Computed values

rVV10 run on C₁₅H₇Cl₂N₄O₂ (P2₁/c) finished: lowest ω_opt(Γ) (< 0 if imaginary) = 25.97 cm⁻¹
DFT-PBEsol run on F₆Na₂Ti (P3̄1m) finished: lowest ω_opt(Γ) (< 0 if imaginary) = 40.83 cm⁻¹, direction-averaged optical dielectric constant = 2.231, long-wavelength refractive index n∞ averaged over polarisation directions = 1.494, extraordinary minus ordinary refractive index = 0.014; vs experimental value: F6Na2Ti (hexagonal, P321): refractive index 1.412 (at 589 nm, along c)